Formula & Symmetry & System & Method & Remark & Result \\
\hline
gaseous Mo(NtBu)(NH2) & - & name: amido(tert-butylimido)molybdenum & r2SCAN-D4//ωB97X-D3(BJ) & not checked against measurements & vertical ionization potential 7.38 eV; adiabatic ionization energy 6.48 eV; EA_vert 0.45 eV; electron affinity (adiabatic) 0.52 eV; VDE (anion) 0.51 eV \\
gaseous AlH2(NMe3) & - & name: dihydrido(trimethylamine)aluminium & binary-encounter-Bethe (BEB) theory on Hartree-Fock orbitals with an ωB97M-V threshold & not checked against measurements & total ionisation cross section σ$_{ion}$ for 8 eV electrons 0.875 Å²; total ionisation cross section σ$_{ion}$ for 10 eV electrons 1.57 Å²; total ionisation cross section σ$_{ion}$ for 12 eV electrons 2.39 Å²; total ionisation cross section σ$_{ion}$ for 15 eV electrons 3.78 Å²; total ionisation cross section σ$_{ion}$ for 20 eV electrons 6.75 Å²; total ionisation cross section σ$_{ion}$ for 30 eV electrons 11.0 Å² \\
slab of orthorhombic Hf$_{0.5}$Zr$_{0.5}$O$_2$ between the (001) faces of two tungsten electrodes, with a further 6.0 O atoms per square nanometre & - & added O atom (bonded to 6 W at 1.96 to 2.52 Å; 3.0 Å into the electrode from the electrode's outer plane that the polarization points towards) at interstitial O (3.0 Å into the electrode from the electrode's outer plane that the polarization points towards) in a stack & LAK ΔSCF on r2SCAN geometries & atoms' shifts narrowly missed their lab check; one small model of the interface; the stack has a lower, rebuilt form & oxygen 1s photoelectron binding energy E$_b$ below the Fermi level, calibrated to one experimental reference line 532.20 eV \\
AlI$_2$ on the Al-terminated (001) surface of θ-phase CuAl$_2$ & - & - & rev-vdW-DF2 & - & adsorbate-induced work function change, one adsorbate per 1.46 nm² 0.26 eV; highest harmonic vibrational frequency of the adsorbate 287 1/cm \\
the reaction Ru(EtCp)(dmpd)* + H* → Ru(dmpd)* + EtCpH* on Ru(0001) & - & EtCpH: 1-ethylcyclopentadiene, dmpd: 2,4-dimethylpentadienyl & optB88-vdW//rev-vdW-DF2 & the same calculation in rev-vdW-DF2 missed its lab check; an adsorbed state has a lower form, perhaps behind a barrier; the path may rise further; only an estimate, as no saddle converged & E$_{TS}$ − E$_{IS}$, with the reactants adsorbed separately as the initial state 1.04 eV \\
gas-phase dissociative ionization e⁻ + Se(OH)(OiPr) → Se(OiPr) + OH⁺ + 2 e⁻ & - & - & r2SCAN-D4//ωB97X-D3(BJ) & not checked against measurements & thermochemical threshold at 0 K 15.75 eV \\
an isolated pair of neutral V and Cr atoms & - & lowest electronic state found, relative to the separate atoms & scalar-relativistic LDA & not checked against measurements & potential energy of interaction with the atoms 1.1 Å apart 21.57 eV; potential energy of interaction with the atoms 1.2 Å apart 8.487 eV; potential energy of interaction with the atoms 1.3 Å apart 1.221 eV; potential energy of interaction with the atoms 1.4 Å apart -2.360 eV; potential energy of interaction with the atoms 1.5 Å apart -3.726 eV; potential energy of interaction with the atoms 1.6 Å apart -4.026 eV \\
H adatom on fcc Al(100), one per surface cell & - & surface cell area 128 Å² & r2SCAN & - & mean Al-H bond length at the interface with the substrate, added-atom bonds only 1.77 Å \\
RuSi & Pm-3m & neutral Ru vacancy, removed Ru referred to the pure element & r2SCAN & not checked against measurements & formation energy E$_f$ 1.98 eV \\
a-SiO$_2$ slab with 4.1 surface OH per nm² & - & reaction O-H* + Ru(EtCp)2 → O-Ru(EtCp)* + EtCpH (Ru(EtCp)2 = bis(ethylcyclopentadienyl)ruthenium) at a full inhibitor layer of 1,3-diisopropylimidazol-2-ylidene (bound by IiPr + H* → C9H17N2*; 0.7 per nm²), 1.45 nm² supercell, gas pressure 10 Pa & transition-state theory on HSE06-D3(BJ)//r2SCAN+rVV10 & not checked against measurements; one patch of a glass that a learned potential made; the product can fall back, so it assumes a further step that takes 1 s; the slab has a lower form; with estimated vibrations & log10 of the net rate per site in s⁻¹ at 150 °C, ignoring competing reactions -19.2; log10 of the net rate per site in s⁻¹ at 250 °C, ignoring competing reactions -17.9; log10 of the net rate per site in s⁻¹ at 350 °C, ignoring competing reactions -15.0 \\
[Ti(PO$_4$)(OH)$_3$(H$_2$O)]²⁻ dissolved in water & - & distorted octahedral, singlet, ligand bound by 2 phosphoryl O; ligand, in any protonation state: phosphate & ωB97M-V/SMD//B3LYP-D4 with no outer waters & - & q$_{IAO}$(Ti) 1.46 e; partial charge of the coordinated PO$_4$ group in the intrinsic atomic orbital basis -2.19 e; aqua ligand charge (IAO) 0.04 e; average net charge per OH⁻ ligand from IAO population analysis -0.44 e; highest IAO charge on any H atom 0.413 e \\
Mo(110), with half a layer of O in threefold hollows (2×1) & - & Cl atom (bonded to Ti, and to 3 Mo of the surface) of intact adsorbed TiCl4, coverage 0.89 per nm² & PBEsol ΔSCF on r2SCAN+rVV10 geometries & its lab check passed, but had no case like this; partly dissociated, with a bond stretched by over 18%; at best metastable, as a reacted form is lower & binding energy of the Cl 2p3/2 photoemission line (zero at the Fermi level, calibrated using one measured line) 199.12 eV \\